With r²SCAN, we obtain for an O atom (bonded to 1 In, 1 Ga and 1 Zn at 1.81 to 2.20 Å) in a-InGaZnO (In:Ga:Zn = 3:1:1) (defect-free, melt-quenched sample 2) (remark: such values missed their lab check; a learned potential made the glass) a ¹⁷O quadrupole coupling constant (C_Q) of -3.51 MHz and an asymmetry η$_{Q}$ of the quadrupole coupling tensor of 0.69. With HSE06 on r²SCAN geometries, we obtain for an O atom (bonded to 2 In and 1 Zn; 2.82 Å from the defect) at interstitial H (charge +1; as a hydroxyl; nearest metals Zn at 2.4 Å, In at 2.6 Å, In at 2.9 Å, In at 3.1 Å and Ga at 3.2 Å) in low-density amorphous InGaZnO$_{4}$ (5.24 g/cm³) (remark: such values missed their lab check; a learned potential made the glass) a ¹⁷O quadrupole coupling constant (C_Q) of 4.72 MHz. With LAK on r²SCAN geometries, we obtain for an O atom (bonded to 2 Ga and 1 Zn; 3.05 Å from the defect) at interstitial H (charge -1; as a hydroxyl; nearest metals Ga at 2.4 Å, Ga at 2.5 Å, Ga at 2.9 Å, In at 3.1 Å and Ga at 3.3 Å) in amorphous In-Ga-Zn oxide (In:Ga:Zn = 1:4:1) (remark: such values missed their lab check; a learned potential made the glass; metals trap two of the electrons, and in HSE06 such forms are almost never as stable as charge +1) a ¹⁷O quadrupole coupling constant (C_Q) of 5.65 MHz. Calculations on an O atom (bonded to 3 Zn at 1.86 to 1.96 Å) in a-InGaZnO (In:Ga:Zn = 3:1:2) (defect-free, melt-quenched sample 7) with HSE06 on r²SCAN geometries (remark: such values missed their lab check; a learned potential made the glass) yield a ¹⁷O quadrupole coupling constant (C_Q) of 4.82 MHz. With HSE06 on r²SCAN geometries, we obtain for an O atom (bonded to 1 In and 2 Ga; 3.98 Å from the defect) at an O vacancy holding two H (charge 0; as two H on metals; the missing O was bonded to 2 In and 1 Ga; nearest metals Ga at 1.9 Å, In at 2.1 Å, In at 2.2 Å, Ga at 3.6 Å and In at 3.7 Å) in amorphous ternary oxide containing indium and gallium in a mole ratio of 1 to 1 (remark: such values missed their lab check; a learned potential made the glass) a ¹⁷O quadrupole coupling constant (C_Q) of 5.30 MHz. Calculations on an O atom (bonded to 2 In and 2 Zn at 1.93 to 2.20 Å) in a-InGaZnO (In:Ga:Zn = 4:1:1) (defect-free, melt-quenched sample 4) with LAK on r²SCAN geometries (remark: such values missed their lab check; a learned potential made the glass) yield a ¹⁷O quadrupole coupling constant (C_Q) of 2.01 MHz. Calculations on an O atom (bonded to 2 In and 2 Zn; 2.87 Å from the defect) at an O vacancy holding one H (charge -1; as H on metal; the missing O was bonded to 1 In and 3 Zn; nearest metals Zn at 1.8 Å, Zn at 2.1 Å, In at 2.2 Å, Zn at 2.4 Å and Zn at 3.3 Å) in amorphous ternary oxide containing indium and zinc in a mole ratio of 1 to 1 with r²SCAN (remark: such values missed their lab check; a learned potential made the glass; it may ionize in a larger cell; metals trap two of the electrons, and in HSE06 such forms are almost never as stable as charge +1) yield a ¹⁷O quadrupole coupling constant (C_Q) of 4.34 MHz and an asymmetry η$_{Q}$ of the quadrupole coupling tensor of 0.33. With HSE06 on r²SCAN geometries, we obtain for an O atom (bonded to 1 In and 3 Zn; 2.95 Å from the defect) at an O vacancy (charge +2; the missing O was bonded to 1 In, 1 Ga and 1 Zn; nearest metals Zn at 2.2 Å, In at 2.2 Å, Ga at 2.3 Å, Zn at 3.3 Å and In at 3.4 Å) in amorphous In-Ga-Zn oxide (In:Ga:Zn = 4:2:3) (remark: such values missed their lab check; a learned potential made the glass; the sign means little, as η is near 1) a ¹⁷O quadrupole coupling constant (C_Q) of 1.98 MHz.